First-principles data

With r2SCAN with HSE06 band edges, we obtain for As on Se's site in Ta2Pt3Se8 in Pbam (site 4g at 0.03 0.84 0) a number of unpaired electrons in the +1 charge state of 0.00, a number of unpaired electrons in the 0 charge state of 1 and a number of unpaired electrons in the -1 charge state of 0.00.

Calculations on S on F's site in MgF2 in Pbcn with r2SCAN with HSE06 band edges (remark: further charges may be stable) yield a number of unpaired electrons in the +3 charge state of 0.00, a number of unpaired electrons in the +1 charge state of 0.00, a number of unpaired electrons in the 0 charge state of 1 and a number of unpaired electrons in the -1 charge state of 0.00.

With r2SCAN with HSE06 band edges, we obtain for the point defect Ti_i in beta-Ga2O3 (remark: further charges may be stable) a number of unpaired electrons in the +4 charge state of 0.00, a number of unpaired electrons in the +3 charge state of 1 and a number of unpaired electrons in the +2 charge state of 0.00.

Calculations on the point defect Sb_Sn in Ruddlesden-Popper Ba2SnO4 in I4/mmm, #139 with r2SCAN with HSE06 band edges yield a number of unpaired electrons in the +1 charge state of 0.00, a number of unpaired electrons in the 0 charge state of 1 and a number of unpaired electrons in the -1 charge state of 0.00.

With r2SCAN+rVV10 with HSE06 band edges, we obtain for O on Bi's site in Sr2MgBiSb in Cmc21 a number of unpaired electrons in the +1 charge state of 0.00, a number of unpaired electrons in the 0 charge state of 1 and a number of unpaired electrons in the -1 charge state of 0.00.

Calculations on the point defect Al_Zr in Ba2Zr7O16 in R-3, #148 (site 18f at 0.0 0.37 0.88) with r2SCAN with HSE06 band edges (remark: further charges may be stable) yield a number of unpaired electrons in the 0 charge state of 1 and a number of unpaired electrons in the -1 charge state of 0.00.

Calculations on interstitial S in Ag2TeS3 in Cc with r2SCAN with HSE06 band edges yield a number of unpaired electrons in the +2 charge state of 0.00, a number of unpaired electrons in the +1 charge state of 1, a number of unpaired electrons in the 0 charge state of 0.00, a number of unpaired electrons in the -1 charge state of 1 and a number of unpaired electrons in the -2 charge state of 0.00.

With r2SCAN+rVV10 with HSE06 band edges, we obtain for N on O's site in BiCuO2 in P21/m (site 2e at 0.8 0.25 0.92) a number of unpaired electrons in the 0 charge state of 1 and a number of unpaired electrons in the -1 charge state of 0.00.